Crystal; System; Theory; Remark; Result
bare La₂O₃(0001) in its hexagonal polymorph; ordered monolayer of the sulfonic acid C10H5F17O3S (R-SO3H → RSO3* + H*, R = 1H,1H,2H,2H-perfluorodecyl, H* on a surface anion); BEEF-vdW on rev-vdW-DF2 geometries; "not checked against measurements; a small difference, which magnifies errors; at one density or more, includes a rearrangement of the surface"; "reaction energy per added molecule (on going from 2.49 to 2.99 per nm², negative if favourable) -2.8 eV; reaction energy per added molecule (on going from 2.99 to 3.74 per nm², negative if favourable) -3.2 eV"
clean RuAl(110) surface; ordered monolayer of the phosphonic acid C8H19O3P (R-PO(OH)2 → RPO3* + H2, R = octyl); BEEF-vdW on rev-vdW-DF2 geometries; "not checked against measurements; r2SCAN+rVV10's magnetism here may be an artefact; a small difference, which magnifies errors; at one density or more, the molecules pull a cation off the surface, and may etch it"; reaction energy per added molecule (on going from 3.19 to 3.99 per nm², negative if favourable) 1.2 eV
bare RuO2(110); ordered monolayer of the phosphonic acid C6H7O3P (R-PO(OH)2 → RPO3H* + H*, R = phenyl, H* on a surface anion); optB88-vdW on rev-vdW-DF2 geometries; "not checked against measurements; r2SCAN+rVV10's magnetism here may be an artefact; a small difference, which magnifies errors; at one density or more, not every molecule is bonded to the surface; at one density or more, protons moved, so the layer isn't quite the equation's product; at one density or more, without spin, though the layer may be magnetic"; reaction energy per added molecule (on going from 3.40 to 5.10 per nm², negative if favourable) -1.2 eV
bare Ag(111); ordered monolayer of the sulfonic acid C18H38O3S (R-SO3H → RSO3* + ½ H2, R = octadecyl); optB88-vdW on rev-vdW-DF2 geometries; "not checked against measurements; a small difference, which magnifies errors"; "reaction energy per added molecule (on going from 3.47 to 3.97 per nm², negative if favourable) -2.7 eV; reaction energy per added molecule (on going from 3.97 to 4.63 per nm², negative if favourable) -3.6 eV"
clean NiAl(110) surface; ordered monolayer of the carboxylic acid C11H5F17O2 (R-COOH → RCOO* + ½ H2, R = 1H,1H,2H,2H-perfluorodecyl); optB88-vdW on rev-vdW-DF2 geometries; "not checked against measurements; a small difference, which magnifies errors"; "reaction energy per added molecule (on going from 2.47 to 2.89 per nm², negative if favourable) -3.6 eV; reaction energy per added molecule (on going from 2.89 to 3.46 per nm², negative if favourable) -2.8 eV"
bare Ni(111); ordered monolayer of the amine C10H6F17N (R-NH2 → RNH2*, R = 1H,1H,2H,2H-perfluorodecyl); r²SCAN+rVV10 on rev-vdW-DF2 geometries; "not checked against measurements; a small difference, which magnifies errors"; "reaction energy per added molecule (on going from 2.40 to 2.75 per nm², negative if favourable) -1.2 eV; reaction energy per added molecule (on going from 2.75 to 3.21 per nm², negative if favourable) -2.5 eV"
bare (110)-oriented tantalum surface; ordered monolayer of the alkyne C6H10 (R-C≡CH → RCC* + ½ H2, R = butyl); r²SCAN+rVV10 on rev-vdW-DF2 geometries; "not checked against measurements; a small difference, which magnifies errors"; "reaction energy per added molecule (on going from 3.72 to 4.35 per nm², negative if favourable) -4.7 eV; reaction energy per added molecule (on going from 4.35 to 5.21 per nm², negative if favourable) -3.3 eV"
(110) face of Si with one Si–H bond per top-layer atom; ordered monolayer of the alkyne C14H26 (Si-H* + R-C≡CH → Si-CH=CHR*, R = dodecyl); rev-vdW-DF2; "not checked against measurements; a small difference, which magnifies errors"; reaction energy per added molecule (on going from 3.19 to 4.79 per nm², negative if favourable) -2.8 eV
ZrO₂(001) (monoclinic, clean surface); ordered monolayer of the alcohol C10H5F17O (R-OH → RO* + H*, R = 1H,1H,2H,2H-perfluorodecyl, H* on a surface anion); r²SCAN+rVV10 on rev-vdW-DF2 geometries; "not checked against measurements; the surface may rebuild to a lower form; a small difference, which magnifies errors; at one density or more, the reference surface relaxed to a lower form"; reaction energy per added molecule (on going from 1.86 to 2.48 per nm², negative if favourable) -3.0 eV
bare wurtzite ZnO(10-10); ordered monolayer of the carboxylic acid C12H24O2 (R-COOH → RCOO* + H*, R = undecyl, H* on a surface anion); rev-vdW-DF2; "not checked against measurements; a small difference, which magnifies errors"; "reaction energy per added molecule (on going from 2.98 to 3.98 per nm², negative if favourable) -2.2 eV; reaction energy per added molecule (on going from 3.98 to 4.47 per nm², negative if favourable) -2.0 eV"
bare GaN(10-10); ordered monolayer of the carboxylic acid C13H10O2 (R-COOH → RCOO* + H*, R = biphenyl-4-yl, H* on a surface anion); BEEF-vdW on rev-vdW-DF2 geometries; "not checked against measurements; a small difference, which magnifies errors"; "reaction energy per added molecule (on going from 2.43 to 3.04 per nm², negative if favourable) -4.3 eV; reaction energy per added molecule (on going from 3.04 to 4.06 per nm², negative if favourable) -2.6 eV"
bare (110)-oriented copper surface; ordered monolayer of the phosphonic acid C8H19O3P (R-PO(OH)2 → RPO3H* + ½ H2, R = octyl); optB88-vdW on rev-vdW-DF2 geometries; "not checked against measurements; a thicker slab binds a little more weakly; a small difference, which magnifies errors"; "reaction energy per added molecule (on going from 3.19 to 3.72 per nm², negative if favourable) -4.1 eV; reaction energy per added molecule (on going from 3.72 to 4.46 per nm², negative if favourable) -3.4 eV"
clean rutile SnO₂ (110) surface; ordered monolayer of the thiol C6H6S (R-SH → RS* + H*, R = phenyl, H* on a surface anion); rev-vdW-DF2; "not checked against measurements; sensitive to the slab's thickness; a small difference, which magnifies errors"; "reaction energy per added molecule (on going from 2.33 to 3.11 per nm², negative if favourable) -1.2 eV; reaction energy per added molecule (on going from 3.11 to 4.66 per nm², negative if favourable) -0.5 eV"
bare (0001)-oriented ruthenium surface; ordered monolayer of the sulfonic acid C10H5F17O3S (R-SO3H → RSO3* + ½ H2, R = 1H,1H,2H,2H-perfluorodecyl); r²SCAN+rVV10 on rev-vdW-DF2 geometries; "not checked against measurements; a small difference, which magnifies errors"; "reaction energy per added molecule (on going from 2.27 to 2.65 per nm², negative if favourable) -4.1 eV; reaction energy per added molecule (on going from 2.65 to 3.17 per nm², negative if favourable) -3.4 eV"
clean rutile GeO₂ (110) surface; ordered monolayer of the carboxylic acid C5H10O2 (R-COOH → RCOO* + H*, R = butyl, H* on a surface anion); r²SCAN+rVV10 on rev-vdW-DF2 geometries; "not checked against measurements; sensitive to the slab's thickness; a small difference, which magnifies errors"; reaction energy per added molecule (on going from 2.80 to 3.74 per nm², negative if favourable) -1.6 eV
Al₂O₃(1-102) (α phase, clean surface); ordered monolayer of C6H6O (R-OH → RO* + H*, R = phenyl, H* on a surface anion); BEEF-vdW on rev-vdW-DF2 geometries; "not checked against measurements; a small difference, which magnifies errors"; reaction energy per added molecule (on going from 2.74 to 4.11 per nm², negative if favourable) -1.6 eV
bare (111)-oriented iridium surface; ordered monolayer of the thiol C11H25NS (R-SH → RS* + ½ H2, R = 11-aminoundecyl); BEEF-vdW on rev-vdW-DF2 geometries; "not checked against measurements; a thicker slab probably binds a little more strongly; a small difference, which magnifies errors"; "reaction energy per added molecule (on going from 3.93 to 4.49 per nm², negative if favourable) -2.0 eV; reaction energy per added molecule (on going from 4.49 to 5.24 per nm², negative if favourable) -2.3 eV"
4H-SiC(0001), with one OH on each top Si atom; ordered monolayer of the aminosilane C10H16F9NSi (O-H* + R-SiMe2(NMe2) → O-SiMe2R* + HNMe2, R = 1H,1H,2H,2H-perfluorohexyl); r²SCAN+rVV10 on rev-vdW-DF2 geometries; "not checked against measurements; on the hexagonally stacked one of this polytype's two terraces; a small difference, which magnifies errors"; "reaction energy per added molecule (on going from 2.04 to 2.44 per nm², negative if favourable) 0.5 eV; reaction energy per added molecule (on going from 2.44 to 3.05 per nm², negative if favourable) -0.8 eV"
bare tetragonal SrTiO3(001), SrO-ended; ordered monolayer of the alcohol C12H26O (R-OH → RO* + H*, R = dodecyl, H* on a surface anion); rev-vdW-DF2; "not checked against measurements; a small difference, which magnifies errors"; reaction energy per added molecule (on going from 3.30 to 4.95 per nm², negative if favourable) -2.1 eV
bare Au(111); ordered monolayer of the alkyne C14H26 (R-C≡CH → RCC* + ½ H2, R = dodecyl); optB88-vdW on rev-vdW-DF2 geometries; "not checked against measurements; without the herringbone reconstruction; a small difference, which magnifies errors"; "reaction energy per added molecule (on going from 3.92 to 4.58 per nm², negative if favourable) -1.2 eV; reaction energy per added molecule (on going from 4.58 to 5.49 per nm², negative if favourable) -1.1 eV"
bare (111)-oriented palladium surface; ordered monolayer of the carboxylic acid C7H6O2 (R-COOH → RCOO* + ½ H2, R = phenyl); r²SCAN+rVV10 on rev-vdW-DF2 geometries; "not checked against measurements; r2SCAN+rVV10's magnetism here may be an artefact; a small difference, which magnifies errors; at one density or more, without spin, though the layer may be magnetic"; reaction energy per added molecule (on going from 4.36 to 5.09 per nm², negative if favourable) -1.2 eV
clean rutile TiO₂ (110) surface; ordered monolayer of the phosphonic acid C7H9O3P (R-PO(OH)2 → RPO3H* + H*, R = benzyl, H* on a surface anion); rev-vdW-DF2; "not checked against measurements; sensitive to the slab's thickness; a small difference, which magnifies errors; at one density or more, not every molecule is bonded to the surface; at one density or more, protons moved, so the layer isn't quite the equation's product"; reaction energy per added molecule (on going from 3.49 to 5.23 per nm², negative if favourable) -0.8 eV
bare (0001)-oriented cobalt surface; ordered monolayer of the sulfonic acid C6H6O3S (R-SO3H → RSO3* + ½ H2, R = phenyl); rev-vdW-DF2; "not checked against measurements; a small difference, which magnifies errors"; "reaction energy per added molecule (on going from 3.17 to 3.81 per nm², negative if favourable) -1.9 eV; reaction energy per added molecule (on going from 3.81 to 4.76 per nm², negative if favourable) -1.6 eV"
clean AlN(10-10) surface; ordered monolayer of the thiol C11H24S (R-SH → RS* + H*, R = undecyl, H* on a surface anion); r²SCAN+rVV10 on rev-vdW-DF2 geometries; "not checked against measurements; a small difference, which magnifies errors"; "reaction energy per added molecule (on going from 2.59 to 3.24 per nm², negative if favourable) -3.9 eV; reaction energy per added molecule (on going from 3.24 to 4.32 per nm², negative if favourable) -4.0 eV"